DFT results

Crystal & Case & Theory & Remark & Initial-state In 1s binding-energy shift (relative to its element's mean in the defect-free film) [eV] & Initial-state In 1s binding-energy shift (relative to the same atom without the defect) [eV] \\
\hline
non-crystalline In-Zn oxide of metal composition In:Zn = 5:1 & In atom (bonded to 6 O; 3.04 Å from the defect) at interstitial H (charge +1; as a hydroxyl; nearest metals Zn at 2.4 Å, In at 2.6 Å, In at 2.7 Å, In at 3.0 Å and In at 3.1 Å) & r²SCAN & not checked against measurements; a learned potential made the glass; without the cell's charged background, about 0.2 eV higher per unit of positive charge; with the core hole its sign may differ & -0.52 & 0.14 \\
non-crystalline In-Ga oxide of metal composition In:Ga = 3:1 & In atom (neighbours O at 2.10, 2.17, 2.17, 2.23 and 2.23 Å; H at 1.92 Å; nearest metal In at 3.15 Å; 1.92 Å from the defect) at an O vacancy holding one H (charge +1; as H on metal; the missing O was bonded to 3 In and 1 Ga; nearest metals In at 2.1 Å, Ga at 2.2 Å, In at 2.2 Å, In at 2.5 Å and In at 3.4 Å) & r²SCAN & not checked against measurements; a learned potential made the glass; without the cell's charged background, about 0.2 eV higher per unit of positive charge; with the core hole its sign may differ & 0.04 & 0.33 \\
non-crystalline In-Zn oxide of metal composition In:Zn = 2:1 & In atom (bonded to 5 O; to 6 O without the defect; 1.80 Å from the defect) at an O vacancy with one H 3.7 Å away (charge -1; as H on metal; the missing O was bonded to 1 In and 2 Zn; the metals nearest to the vacant site are Zn at 1.7 Å, In at 1.8 Å, Zn at 1.8 Å, Zn at 3.0 Å and In at 3.4 Å) & r²SCAN & not checked against measurements; a learned potential made the glass; it may ionize in a larger cell; metals trap two of the electrons, and in HSE06 such forms are almost never as stable as charge +1; without the cell's charged background, about 0.2 eV higher per unit of positive charge; with the core hole its sign may differ & 0.42 & 0.27 \\
non-crystalline In-Ga oxide of metal composition In:Ga = 2:1 & In atom (bonded to 6 O; 3.62 Å from the defect) at an O vacancy holding one H (charge +1; as H on metal; the missing O was bonded to 4 In; nearest metals In at 2.2 Å, In at 2.2 Å, In at 2.4 Å, In at 2.6 Å and In at 3.6 Å) & r²SCAN & not checked against measurements; a learned potential made the glass; without the cell's charged background, about 0.2 eV higher per unit of positive charge; with the core hole its sign may differ & -0.39 & 0.13 \\
amorphous In-Ga-Zn oxide (In:Ga:Zn = 10:1:1) & In atom (neighbours O at 2.13, 2.15, 2.18, 2.36 and 2.41 Å; H at 1.84 Å; nearest metal In at 3.00 Å; 1.84 Å from the defect) at an O vacancy holding one H (charge -1; as H on metal; the missing O was bonded to 3 In; nearest metals In at 1.8 Å, In at 2.2 Å, In at 2.2 Å, In at 2.9 Å and In at 3.6 Å) & r²SCAN & not checked against measurements; a learned potential made the glass; it may ionize in a larger cell; metals trap two of the electrons, and in HSE06 such forms are almost never as stable as charge +1; without the cell's charged background, about 0.2 eV higher per unit of positive charge; with the core hole its sign may differ & 0.29 & 0.01 \\
amorphous In-Ga oxide (In:Ga = 1:5) & In atom (bonded to 5 O and 1 H; to 5 O without the defect; 2.01 Å from the defect) at an O vacancy holding one H (charge -1; as H on metal; the missing O was bonded to 1 In and 2 Ga; nearest metals Ga at 1.6 Å, In at 1.7 Å, Ga at 2.2 Å, Ga at 3.3 Å and In at 3.4 Å) & r²SCAN & not checked against measurements; a learned potential made the glass; metals trap two of the electrons, and in HSE06 such forms are almost never as stable as charge +1; includes a lasting rearrangement of the glass; without the cell's charged background, about 0.2 eV higher per unit of positive charge; with the core hole its sign may differ & 0.05 & -0.36 \\
non-crystalline In-Ga oxide of metal composition In:Ga = 1:1 & In atom (bonded to 5 O; 3.06 Å from the defect) at an O vacancy holding two H (charge +2; as one H on metal and a hydroxyl; the missing O was bonded to 3 In and 1 Ga; nearest metals In at 2.0 Å, In at 2.2 Å, Ga at 2.4 Å, In at 2.8 Å and In at 3.8 Å) & r²SCAN & not checked against measurements; a learned potential made the glass; without the cell's charged background, about 0.2 eV higher per unit of positive charge; with the core hole its sign may differ & 0.35 & 0.36 \\